We ran r2SCAN on Ta at the symmetric Σ17 [001] tilt grain boundary with (530) boundary plane in bcc Mo (solute on the Mo site 2.6 Å away from the interface plane, boundary area of 0.87 nm² per solute atom) (remark: this method missed its lab check) and found that its solute segregation energy, referenced to a substitutional site in bulk Mo (negative values favour segregation) is 0.21 eV.